* TS1 for aqueous NH3-assisted Si–N hydrolysis of the SiCN model cluster Si(CH3)2(NH2)-NHSiH3, 3 further explicit waters, etchant at 1 mol/L, associative path; at this point: Si-O forms and H transfer: ωB97M-V/SMD//B3LYP-D4 Wiberg bond index of the Si–N bond to the leaving group 0.81, net atomic charge of the silicon centre from intrinsic atomic orbitals 1.60 e, IAO-derived partial atomic charge on the N being displaced -1.16 e, Wiberg bond order (WBO) of the forming silicon–oxygen bond 0.07
* the intermediate in the aqueous cleavage of the Si-N bond of Si(CH2SiH3)(OH)2-NHSiH3 (a cluster model of SiCN) by H3PO4 with H3O⁺, 3 further explicit waters, etchant at 1 mol/L, its parts already together, associative path; at this point: adduct: ωB97M-V/SMD//B3LYP-D4 Wiberg bond index of the Si–N bond to the leaving group 0.41, net atomic charge of the silicon centre from intrinsic atomic orbitals 1.74 e, IAO-derived partial atomic charge on the N being displaced -0.93 e
* INT1 of the H3O⁺-assisted cleavage of the Si-N bond by H3PO4 in the Si₃N₄ cluster model Si(NHSiH3)2(NH2)-NHSiH3 in water, 3 further explicit waters, etchant at 1 mol/L, its parts already together, associative path; at this point: adduct: ωB97M-V/SMD//B3LYP-D4 Wiberg bond index of the Si–N bond to the leaving group 0.72, net atomic charge of the silicon centre from intrinsic atomic orbitals 1.71 e, IAO-derived partial atomic charge on the N being displaced -1.16 e, WBI(Si–O, new bond) 0.40
* second transition state in the aqueous cleavage of the Si-N bond of Si(NHSiH3)2(OH)-NHSiH3 (a cluster model of silicon nitride) by HO2⁻ (keeping its O-O bond), 3 further explicit waters, etchant at 1 mol/L, associative path; at this point: H transfer: ωB97M-V/SMD//B3LYP-D4 Wiberg bond index of the Si–N bond to the leaving group 0.75, net atomic charge of the silicon centre from intrinsic atomic orbitals 1.73 e, IAO-derived partial atomic charge on the N being displaced -1.16 e
* second transition state in the aqueous cleavage of the Si-N bond of Si(OH)3-NHSi(OH)3 (a silicon nitride cluster model) by H3PO4 with H3O⁺, 3 further explicit waters, etchant at 1 mol/L, its parts already together, associative path; at this point: Si-N breaks: ωB97M-V/SMD//B3LYP-D4 Wiberg bond index of the Si–N bond to the leaving group 0.19, net atomic charge of the silicon centre from intrinsic atomic orbitals 1.90 e, IAO-derived partial atomic charge on the N being displaced -1.01 e
* intermediate in the aqueous cleavage of the Si-N bond of Si(SiH3)3-NHSiH3 (a cluster model of silicon-rich nitride) by HF, 3 further explicit waters, etchant at 1 mol/L, associative path; at this point: adduct: ωB97M-V/SMD//B3LYP-D4 Wiberg bond index of the Si–N bond to the leaving group 0.33, net atomic charge of the silicon centre from intrinsic atomic orbitals 0.48 e, IAO-derived partial atomic charge on the N being displaced -0.96 e, WBI(Si–F, new bond) 0.40
* the second transition state in the aqueous cleavage of the Si-N bond of Si(NHSiH3)2(NH2)-NHSiH3 (a cluster model of silicon nitride) by H2F3⁻, 3 further explicit waters, etchant at 1 mol/L, associative path; at this point: 2 H transfers: ωB97M-V/SMD//B3LYP-D4 Wiberg bond index of the Si–N bond to the leaving group 0.76, net atomic charge of the silicon centre from intrinsic atomic orbitals 1.74 e, IAO-derived partial atomic charge on the N being displaced -1.16 e
* fourth intermediate in the aqueous cleavage of the Si-N bond of SiCl(OH)2-NHSiH3 (a cluster model of nitride with leftover Cl) by HF with H3PO4, 3 further explicit waters, etchant at 1 mol/L, its parts already together, associative path; at this point: adduct: ωB97M-V/SMD//B3LYP-D4 Wiberg bond index of the Si–N bond to the leaving group 0.44, net atomic charge of the silicon centre from intrinsic atomic orbitals 1.79 e, IAO-derived partial atomic charge on the N being displaced -0.94 e, WBI(Si–F, new bond) 0.59
* the third intermediate in the aqueous cleavage of the Si-N bond of Si(NHSiH3)2(OH)-NHSiH3 (a cluster model of silicon nitride) by HF2⁻, 3 further explicit waters, etchant at 1 mol/L, associative path; at this point: adduct: ωB97M-V/SMD//B3LYP-D4 Wiberg bond index of the Si–N bond to the leaving group 0.42, net atomic charge of the silicon centre from intrinsic atomic orbitals 1.79 e, IAO-derived partial atomic charge on the N being displaced -0.94 e, WBI(Si–F, new bond) 0.46
* IM2 along the aqueous-phase pathway for Si–N bond breaking by the HF2⁻ anion in the Si(NH2)3-NH2 cluster model of silicon nitride, 2 further explicit waters, etchant at 1 mol/L, associative path; at this point: adduct: ωB97M-V/SMD//B3LYP-D4 Wiberg bond index of the Si–N bond to the leaving group 0.41, net atomic charge of the silicon centre from intrinsic atomic orbitals 1.76 e, IAO-derived partial atomic charge on the N being displaced -0.79 e, WBI(Si–F, new bond) 0.47
* intermediate II of the aqueous-phase hydrolysis of Si–N in SiF3–NHSi(CH3)3 (SiCN cluster), 3 further explicit waters, in pure water, associative path; at this point: adduct: ωB97M-V/SMD//B3LYP-D4 Wiberg bond index of the Si–N bond to the leaving group 0.70, net atomic charge of the silicon centre from intrinsic atomic orbitals 1.95 e, IAO-derived partial atomic charge on the N being displaced -1.14 e, WBI(Si–O, new bond) 0.69
* IM2 along the aqueous-phase pathway for Si–N bond breaking by the OH⁻ anion in the SiF3-NHSiF3 cluster model of silicon nitride, 3 further explicit waters, etchant at 1 mol/L, associative path; at this point: adduct: ωB97M-V/SMD//B3LYP-D4 Wiberg bond index of the Si–N bond to the leaving group 0.59, net atomic charge of the silicon centre from intrinsic atomic orbitals 1.92 e, IAO-derived partial atomic charge on the N being displaced -1.22 e